Simulation summary

We ran DD-PBE0 on HSE06 geometries on Pt on Ga's site in zinc-blende GaAs [F-43m] (charge -2, spin 1/2, about Cs symmetry, nucleus: Pt with 4 As at 2.41 to 2.42 Å, part of the defect and with the most spin) (remark: transition-metal guests' couplings missed their lab check; much of the isotropic part may be the PAW potential's error; the orbital term is left out, and may be large) and found that its isotropic ¹⁹⁵Pt hyperfine coupling a is -88.5 MHz.